{"compound": "BN", "space_group": "Fmm2, No. 42", "system": "(010)-plane biaxial strain: +4.5%", "method": "GFN1-xTB (tight binding)", "wavenumber of the lowest-lying optical phonon at the Brillouin zone centre (negative if imaginary) [cm⁻¹]": 662.4}
{"compound": "Fe3Cu3Sb2", "space_group": "P-4m2", "method": "MACE-MPA-0 (machine-learned potential)", "wavenumber of the lowest-lying optical phonon at the Brillouin zone centre (negative if imaginary) [cm⁻¹]": 73.59}
{"compound": "NaCl-type InAs", "system": "+1.6% (111) biaxial strain, out-of-plane dimension fixed", "method": "DFT (r2SCAN)", "wavenumber of the lowest-lying optical phonon at the Brillouin zone centre (negative if imaginary) [cm⁻¹]": 99.31}
{"compound": "TiNbRu₂ intermetallic", "space_group": "P4/mmm, No. 123", "method": "DFT (PBE)", "wavenumber of the lowest-lying optical phonon at the Brillouin zone centre (negative if imaginary) [cm⁻¹]": 135.0}